Simulation summary

crystal, space group, system, method, remark, result
Sr2MgPbTe4, "P2/m, No. 10", -, DFT-LDA, doubtful: it includes the strain energy of another functional's geometry, formation enthalpy -1.11 eV atom⁻¹
HfTiP, "P-62m, No. 189", -, r2SCAN meta-GGA, -, formation enthalpy -1.19 eV atom⁻¹
GaNbO4, F-43m, on the lattice of AlNbO4, HSE06+BSE, -, lowest direct exciton binding energy 2.347 eV; lowest dipole-allowed exciton energy 4.572 eV; refractive index at 589 nm including excitonic effects 1.697
TiMo2Si2C5, R3m, -, DFT (PBEsol), -, average DOS within approximately ±0.2 eV of the Fermi level 0.419 states/eV per atom; polycrystalline shear modulus in the Voigt-Reuss-Hill approximation 69.03 GPa; VRH-averaged elastic modulus E 187.1 GPa; stiffness matrix element C11 330.2 GPa; stiffness matrix element C12 149.3 GPa; stiffness matrix element C13 147.5 GPa
Mg3HfZr2Ir3In3, "Imm2, No. 44", -, DFT (PBEsol), doubtful, effective mass of electrons 1.07 m₀
BeLiVO4, "I-4, No. 82", -, r2SCAN+D3(BJ), -, effective mass of electrons 3.81 m₀
CdHg5Se3Te3, "P3m1, No. 156", -, Stillinger-Weber (force field), -, minimum optical phonon frequency ω_min at the Γ point (imaginary modes negative) 20.22 cm^-1
ZnTiO3, "Pnma, No. 62", -, MACE-MPA-0 (machine-learned potential), -, V/N 10.3 Å3/atom